DFT results

cubic zinc selenide, neutral interstitial hydrogen atom, 32-atom cell by PBE+D3 => net spin magnetic moment per cell 0.926 μ_B, largest on-site spin moment 0.223 μ_B
C₅Si₄Ti in #160, nitrogen on the carbon site (site 4 of 5), 20% N by PBEsol+U (remark: doubtful) => net spin magnetic moment per cell 0.260 μ_B, largest on-site spin moment 0.092 μ_B
Cl₆Li₂Re, neutral rhenium-site vacancy in a sheet, 36-atom cell by DFT-PBE => net spin magnetic moment per cell 5 μ_B, largest on-site spin moment 1.583 μ_B
Li6MgF8 in Fm-3m, neutral F vacancy (5-fold site), 30-atom cell by DFT-PBEsol => net spin magnetic moment per cell 1 μ_B, largest on-site spin moment 0.032 μ_B
low-temperature lithium arsenate, chlorine on the oxygen site (site 3 of 3), 1 in 16 by DFT-PBE => net spin magnetic moment per cell 0.999 μ_B, largest on-site spin moment 0.245 μ_B
N₂SrZr in #166, neutral zirconium-site vacancy, 28-atom cell by DFT-PBEsol (remark: doubtful: the moment doesn't fit the electron count, so bands are partly filled on this k-mesh) => net spin magnetic moment per cell 3.261 μ_B, largest on-site spin moment 0.134 μ_B
Ga₃InSSe₃ in #156, lead on the indium site, 1 in 4 by DFT (LDA) (remark: doubtful) => net spin magnetic moment per cell 0.000 μ_B, largest on-site spin moment 0.000 μ_B
HgP₆Sn₃Zn₂ in #115, indium on the tin site (site 2 of 2), 1 in 6 by DFT-PBEsol (remark: doubtful) => net spin magnetic moment per cell 0.000 μ_B, largest on-site spin moment 0.000 μ_B
Br₂NbSSe in #12, phosphorus on the sulfur site, 1 in 6 by PBE+D3(BJ) => net spin magnetic moment per cell 0.999 μ_B, largest on-site spin moment 0.313 μ_B
ordered Sc₀.₇₅In₀.₂₅N in #221, neutral indium-site vacancy, 32-atom cell by DFT-PBE (remark: doubtful) => net spin magnetic moment per cell 0.333 μ_B, largest on-site spin moment 0.043 μ_B
MgO (magnesium oxide) in #225, nitrogen on the oxygen site, 1 in 16 by r2SCAN+D4 => net spin magnetic moment per cell 1 μ_B, largest on-site spin moment 0.576 μ_B
Hf₃N₄ (hafnium(IV) nitride) in #141, bismuth on the hafnium site (4-fold site), 1 in 12 by HSEsol (remark: doubtful) => net spin magnetic moment per cell 0.500 μ_B, largest on-site spin moment 0.066 μ_B
Mg₄Se₉Ta₂ in #165, neutral magnesium-site vacancy (site 1 of 2), 30-atom cell by LAK (remark: doubtful: the moment doesn't fit the electron count, so bands are partly filled on this k-mesh) => net spin magnetic moment per cell 1.114 μ_B, largest on-site spin moment 0.104 μ_B
GeO₆Si₂ in #5, nitrogen on the oxygen site (site 3 of 3), 2.78% N by r2SCAN+D3(BJ) => net spin magnetic moment per cell 1 μ_B, largest on-site spin moment 0.577 μ_B
calcite-type chromium borate, iron on the chromium site, 1 in 8 by DFT-r2SCAN => net spin magnetic moment per cell 22 μ_B, largest on-site spin moment 2.477 μ_B
cubic SrF2 in Fm-3m, neutral F interstitial, 24-atom cell by optB86b-vdW => net spin magnetic moment per cell 1 μ_B, largest on-site spin moment 0.395 μ_B
Al₂BGaN₄ in #39, neutral native nitrogen interstitial, 32-atom cell by MS2 => net spin magnetic moment per cell 1 μ_B, largest on-site spin moment 0.497 μ_B
MgSO4 in Cmcm, Cu substituting for Mg, 16.7% Cu by DFT-PBE => net spin magnetic moment per cell 1 μ_B, largest on-site spin moment 0.646 μ_B
Ga₅InN₆ in #146, neutral nitrogen-site vacancy (site 3 of 4), 24-atom cell by SCAN => net spin magnetic moment per cell 0.969 μ_B, largest on-site spin moment 0.116 μ_B
AsHgK₄P in #160, silicon on the arsenic site, 1 in 4 by DFT-PBE => net spin magnetic moment per cell 1 μ_B, largest on-site spin moment 0.171 μ_B
BiFeO₂S in #99, neutral iron-on-bismuth antisite defect, 30-atom cell by DFT-PBE => net spin magnetic moment per cell 5 μ_B, largest on-site spin moment 3.572 μ_B
Sr2H2ClBr in P4mm, S substituting for Cl, 1 in 4 by DFT-PBEsol => net spin magnetic moment per cell 0.926 μ_B, largest on-site spin moment 0.280 μ_B
hexagonal lanthanum oxide in #164, neutral lanthanum-site vacancy, 30-atom cell by DFT-PBEsol => net spin magnetic moment per cell 3 μ_B, largest on-site spin moment 0.286 μ_B
GaO₃Sc in #8, neutral interstitial copper atom, 30-atom cell by DFT-r2SCAN => net spin magnetic moment per cell 1 μ_B, largest on-site spin moment 0.236 μ_B
TaVO5 in P21/m, N substituting for O (site 2 of 5), 5% N by DFT-PBEsol (remark: doubtful: the moment doesn't fit the electron count, so bands are partly filled on this k-mesh) => net spin magnetic moment per cell 0.875 μ_B, largest on-site spin moment 0.372 μ_B
Mg₂O₃Zn in #10, lithium on the zinc site, 1 in 8 by DFT-PBEsol (remark: doubtful: the moment doesn't fit the electron count, so bands are partly filled on this k-mesh) => net spin magnetic moment per cell 0.890 μ_B, largest on-site spin moment 0.067 μ_B
MgTa2O6 in Pmn21, neutral Mg vacancy, 36-atom cell by DFT-r2SCAN => net spin magnetic moment per cell 2 μ_B, largest on-site spin moment 0.313 μ_B
LiO₅V₂ in #62, titanium on the vanadium site (8-fold site), 1 in 8 by DFT-PBEsol => net spin magnetic moment per cell 2.999 μ_B, largest on-site spin moment 0.806 μ_B
ordered WS₁.₂₅Se₀.₇₅ in #8, antimony on the tungsten site (site 2 of 4), 12.5% Sb by PBE+D3(BJ) (remark: doubtful: the moment doesn't fit the electron count, so bands are partly filled on this k-mesh) => net spin magnetic moment per cell 0.623 μ_B, largest on-site spin moment 0.134 μ_B
antifluorite potassium sulfide, neutral interstitial lithium atom, 24-atom cell by WC (remark: doubtful) => net spin magnetic moment per cell 0.010 μ_B, largest on-site spin moment 0.001 μ_B
BaSrTi₂O₆ (BST50) in #6, neutral oxygen-site vacancy (site 3 of 4), 30-atom cell by DFT-PBEsol (remark: doubtful: the moment doesn't fit the electron count, so bands are partly filled on this k-mesh) => net spin magnetic moment per cell 0.824 μ_B, largest on-site spin moment 0.067 μ_B
MgZnO2 in P3m1, Ag substituting for Zn (site 1 of 2), 1 in 8 by DFT-PBEsol => net spin magnetic moment per cell 0.998 μ_B, largest on-site spin moment 0.288 μ_B